[r2SCAN] Hf [#194], bound vacancy–carbon pair, vacancies in equilibrium, under 1 bar each of CH4 and H2, if no compound forms (remark: not checked against measurements; a site further from the vacancy may bind it more): log10 of the solubility in C atoms per host atom (100 °C) = -12.9, log10 of the solubility in C atoms per host atom (400 °C) = -4.5
[RPBE on rescaled r2SCAN geometries] Si2Ti [#63], point defect C_i, under 1 bar each of CH4 and H2, if no compound forms (remark: not checked against measurements): log10 of the solubility in C atoms per host atom (100 °C) = -40.8, log10 of the solubility in C atoms per host atom (400 °C) = -20.5, log10 of the solubility in C atoms per host atom (800 °C) = -10.9